First-principles data

With r²SCAN, we obtain for NaBrF2 in P63/mmc a static dielectric constant of 6.

Calculations on orthorhombic Ga$_{2}$BP$_{3}$ in Cmc2$_{1}$ (+1.5% [010] uniaxial strain, lateral dimensions fixed) with GGA-PBEsol (remark: doubtful) yield a static dielectric constant of 12.

With r²SCAN, we obtain for GaAlS3 in Cc (+1.5% uniaxial strain along [001]) a static dielectric constant of 9.

Calculations on zircon-type bismuth vanadate with r²SCAN (remark: doubtful: two programs disagree under PBEsol) yield a static dielectric constant of 51. Experimentally, BiVO4 (C2/c) has a static permittivity of 68 (ceramic, microwave frequency).

With GGA-PBEsol, we obtain for LiBa2AgSb2 in P-6m2 (remark: doubtful) a static dielectric constant of 24.

Calculations on trigonal BaTeWO$_{6}$ in P3 with GGA-PBEsol yield a static dielectric constant of 31.

With r²SCAN, we obtain for tetragonal cesium calcium phosphide CsCaP in P4/nmm (-0.5% (001) biaxial strain) a static dielectric constant of 11.

With r²SCAN, we obtain for MgZnSiS4 in Imma (remark: doubtful) a static dielectric constant of 20.

Calculations on Sc2SnO5 in Cmc21 with GGA-PBEsol yield a static dielectric constant of 19.

Calculations on rhombohedral Zn$_{3}$Cd$_{2}$S$_{3}$Se$_{2}$ in R3m with GGA-PBEsol (remark: doubtful) yield a static dielectric constant of 10.

Calculations on monoclinic calcium hexafluorozirconate in C2/m with GGA-PBEsol yield a static dielectric constant of 6.

With r²SCAN, we obtain for monoclinic Al$_{2}$NaS$_{3}$I in Cm (-0.75% (001) biaxial strain) a static dielectric constant of 7.

Calculations on BiSb3Nb4O16 in P1 with r²SCAN yield a static dielectric constant of 29.

With GGA-PBEsol, we obtain for sodium chloride ((110) in-plane biaxial strain of +2.4%, no out-of-plane cell relaxation) a static dielectric constant of 7. When unstrained NaCl (Fm-3m) is measured, the static permittivity is 6.2.

With GGA-PBEsol, we obtain for tetragonal cadmium orthosilicate in I$\bar{4}$2m a static dielectric constant of 8.

Calculations on CdGaAsSe in R3m with r²SCAN (remark: doubtful) yield a static dielectric constant of 13.

With GGA-PBEsol, we obtain for triclinic barium aluminum gallium oxide Ba$_{2}$Al$_{3}$GaO$_{8}$ in P1 a static dielectric constant of 12.

With r²SCAN, we obtain for wurtzite magnesium selenide in P6$_{3}$mc ((0001) in-plane biaxial strain of +2%, no out-of-plane cell relaxation) a static dielectric constant of 7.

With r²SCAN, we obtain for zinc blende cadmium sulfide in F$\bar{4}$3m (under +4.5% shear between [001] and [110]) a static dielectric constant of 9. Experiment gives unstrained CdS (hexagonal, P63mc) a static permittivity of 10 (at 1 MHz).

Calculations on Mg2CdZnTeSe3 in Pmm2 with r²SCAN yield a static dielectric constant of 8.

Calculations on rhombohedral francium lutetium selenide FrLuSe$_{2}$ in R$\bar{3}$m (+1.6% (10$\bar{1}$0) biaxial strain) with r²SCAN yield a static dielectric constant of 13.

With r²SCAN, we obtain for cubic sodium yttrium ruthenium hydride NaYRuH$_{6}$ in F$\bar{4}$3m ((111) in-plane biaxial strain of -2.4%, no out-of-plane cell relaxation) a static dielectric constant of 11.

Calculations on trigonal strontium calcium arsenide SrCa$_{2}$As$_{2}$ in P$\bar{3}$m1 (+1.2% (0001) biaxial strain) with r2SCAN+D3(BJ)-ATM yield a static dielectric constant of 13.

Calculations on orthorhombic indium(I) chloride in Cmcm (-0.75% (001) biaxial strain) with GGA-PBEsol (remark: doubtful) yield a static dielectric constant of 49.

Calculations on orthorhombic beryllium zinc selenide BeZnSe$_{2}$ in Pmn2$_{1}$ with GGA-PBEsol yield a static dielectric constant of 9.

Calculations on wurtzite beryllium oxide (+1% (10$\bar{1}$0) biaxial strain) with DFT-LDA yield a static dielectric constant of 7. In experiments on unstrained BeO (P63mc), the static permittivity is 6.7 (at 1 GHz).

Calculations on monoclinic Cd$_{2}$Li$_{2}$Rb$_{2}$Se$_{3}$S in C2 with GGA-PBEsol yield a static dielectric constant of 11.

With GGA-PBEsol, we obtain for monoclinic sodium potassium bromide Na$_{2}$K$_{3}$Br$_{5}$ in C2/m a static dielectric constant of 6.

With GGA-PBEsol, we obtain for Mg3Te2S in Cc (+1.5% biaxial strain in the (001) plane) a static dielectric constant of 8.

Calculations on rhombohedral BiBa$_{2}$SbO$_{6}$ ((0001) in-plane biaxial strain of +2%, no out-of-plane cell relaxation) with r²SCAN yield a static dielectric constant of 41.

Calculations on zircon-type lutetium orthovanadate in I4$_{1}$/amd (-1% uniaxial strain parallel to [110]) with GGA-PBEsol yield a static dielectric constant of 12.

With GGA-PBEsol, we obtain for rhombohedral sodium barium silver bromide NaBa$_{2}$AgBr$_{6}$ in R3 (at a pressure of 0.5 GPa) a static dielectric constant of 8.